Task: estimate the r²SCAN result for Co substituting for Ni at the Σ3 (112)[1-10] symmetric tilt grain boundary in CsCl-type NiAl (4.98 solute atoms per nm²) (remark: the solute's site lies off the boundary plane; the functionals differ on the solute's moment).
Answer: moment on the Co solute atom 1.08 μ_B

Q: What does LDA give for the fcc Cu Σ3(111)[1-10] symmetric tilt GB (coherent twin) with Co solute (occupying Cu lattice sites, 1.51 solutes per nm²) (remark: the solute's site lies off the boundary plane)?
A: The moment on the Co solute atom is 0.99 μ_B.

Q: What does r²SCAN give for Co at the (10-12)[1-210] symmetric tilt grain boundary in hcp Ru (substituting for Ru, 2.92 solute atoms per nm²) (remark: the functionals differ on the solute's moment)?
A: The moment on the Co solute atom is 1.49 μ_B.

Task: estimate the PBEsol result for Co substituting for Si at the Σ3 (112)[1-10] symmetric tilt grain boundary in fluorite CoSi2 (areal solute density 2.89 atoms/nm²) (remark: the functionals differ on the solute's moment).
Answer: moment on the Co solute atom 0.00 μ_B